First-principles data

- amorphous HfO2 surface with an OH density of 6.7 nm⁻², reaction [C2H5S]* + HfCp(NMe2)3 → NMe2* + [C2H5S]Hf(C5H5)(NMe2)2 (HfCp(NMe2)3 = (cyclopentadienyl)tris(dimethylamido)hafnium) at a full inhibitor layer of ethanethiol (bound by EtSH + OH* → C2H5S* + H2O; 3.3 per nm²), less one molecule per cell,, at a gas pressure of 10 Pa, in a 1.19 nm² simulation cell: transition-state theory on optB88-vdW//r2SCAN+rVV10 (remark: not checked against measurements; a lower path may exist; from a constrained structure, not a true saddle; one patch of a glass that a learned potential made; the products lie above the transition state; the separated products may be too high; with estimated vibrations) log10 of the net rate per site in s⁻¹, ignoring competing reactions (150 °C) -4.4, log10 of the net rate per site in s⁻¹, ignoring competing reactions (250 °C) -3.6, log10 of the net rate per site in s⁻¹, ignoring competing reactions (350 °C) -4.2
- amorphous SiO2 with 4.1 OH per nm², reaction O-[C2H6ClSi]* + Hf(NMe2)4 → O-Hf(NMe2)3* + [C2H6ClSi]NMe2 (Hf(NMe2)4 = tetrakis(dimethylamido)hafnium) at a full inhibitor layer of dichlorodimethylsilane (bound by SiMe2Cl2 + H* → SiC2H6Cl* + HCl; 2.8 per nm²), 1.45 nm² cell, gas at 10 Pa: transition-state theory on ωB97M-V//r2SCAN+rVV10 (remark: not checked against measurements; an unconfirmed saddle; one patch of a glass that a learned potential made; the slab has a lower form; with estimated vibrations) log10 of the net rate per site in s⁻¹, ignoring competing reactions (150 °C) -27.5, log10 of the net rate per site in s⁻¹, ignoring competing reactions (250 °C) -23.3, log10 of the net rate per site in s⁻¹, ignoring competing reactions (350 °C) -20.4
- a-Si3N4 surface bearing 4.3 NH2 groups and 4.3 NH groups per nm², reaction [C5H7O2]* + RuCp2 → C5H5* + [C5H7O2]Ru(C5H5) (RuCp2 = bis(cyclopentadienyl)ruthenium) at a full inhibitor layer of acetylacetone (enol) (bound by Hacac + NH2* → C5H7O2* + NH3; 3.4 per nm²), at a gas pressure of 10 Pa, in a 1.16 nm² simulation cell: transition-state theory on HSE06-D3(BJ)//r2SCAN+rVV10 (remark: not checked against measurements; from a constrained structure, not a true saddle; its edge-sharing tetrahedra may be unusually reactive; one patch of a glass that a learned potential made; the final products' energy is unknown; the slab has a lower form; with estimated vibrations) log10 of the net rate per site in s⁻¹, ignoring competing reactions (150 °C) -82.7, log10 of the net rate per site in s⁻¹, ignoring competing reactions (250 °C) -67.0, log10 of the net rate per site in s⁻¹, ignoring competing reactions (350 °C) -56.3
- pristine W(110), reaction Si2Cl6 → Si(SiCl3)Cl2* + Cl* at a full inhibitor layer of aniline (bound by aniline → C6H6N* + ½ H2; 2.0 per nm²), at a gas pressure of 10 Pa, in a 1.48 nm² simulation cell: transition-state theory on r2SCAN+rVV10 (remark: not checked against measurements; from a constrained structure, not a true saddle; other bonds change too; the product can fall back, so it assumes a further step that takes 1 s; with estimated vibrations) log10 of the net rate per site in s⁻¹, ignoring competing reactions (250 °C) 0.0, log10 of the net rate per site in s⁻¹, ignoring competing reactions (400 °C) -0.1, log10 of the net rate per site in s⁻¹, ignoring competing reactions (550 °C) -0.3
- pristine Ru(0001), reaction [C4H7O]* + Hf(NMe2)4 → NMe2* + [C4H7O]Hf(NMe2)3* (Hf(NMe2)4 = tetrakis(dimethylamido)hafnium) at a full inhibitor layer of butanal (bound by butanal → C4H7O* + ½ H2; 3.8 per nm²), less one molecule per cell,, at a gas pressure of 10 Pa, in a 1.57 nm² simulation cell: transition-state theory on r2SCAN+rVV10 (remark: not checked against measurements; from a constrained structure, not a true saddle; the product can fall back, so it assumes a further step that takes 1 s; with estimated vibrations) log10 of the net rate per site in s⁻¹, ignoring competing reactions (150 °C) 0.4, log10 of the net rate per site in s⁻¹, ignoring competing reactions (250 °C) -1.8, log10 of the net rate per site in s⁻¹, ignoring competing reactions (350 °C) -4.7
- amorphous Al2O3 surface with an OH density of 7.2 nm⁻², reaction O-H* + AlMe2(OiPr) → O-AlMe2* + iPrOH (AlMe2(OiPr) = isopropoxodimethylaluminium) at a full inhibitor layer of acetylacetone (enol) (bound by Hacac + OH* → C5H7O2* + H2O; 3.6 per nm²), at a gas pressure of 10 Pa, in a 1.11 nm² simulation cell: transition-state theory on optB88-vdW//r2SCAN+rVV10 (remark: not checked against measurements; one patch of a glass that a learned potential made; the slab has a lower form; with estimated vibrations) log10 of the net rate per site in s⁻¹, ignoring competing reactions (150 °C) -12.6, log10 of the net rate per site in s⁻¹, ignoring competing reactions (250 °C) -8.3, log10 of the net rate per site in s⁻¹, ignoring competing reactions (350 °C) -7.3
- pristine Cu(111), reaction Hf(NMe2)4 → Hf(NMe2)3* + NMe2* (Hf(NMe2)4 = tetrakis(dimethylamido)hafnium) at a full inhibitor layer of butylamine (bound by BuNH2 → C4H10N* + ½ H2; 6.1 per nm²), less one molecule per cell,, at a gas pressure of 10 Pa, in a 1.48 nm² simulation cell: transition-state theory on r2SCAN+rVV10 (remark: not checked against measurements; a surface atom is drawn up, over an unknown barrier; from a constrained structure, not a true saddle; the final products' energy is unknown; the inhibitors move aside, over an unknown barrier; with estimated vibrations) log10 of the net rate per site in s⁻¹, ignoring competing reactions (150 °C) -46.7, log10 of the net rate per site in s⁻¹, ignoring competing reactions (250 °C) -38.8, log10 of the net rate per site in s⁻¹, ignoring competing reactions (350 °C) -33.4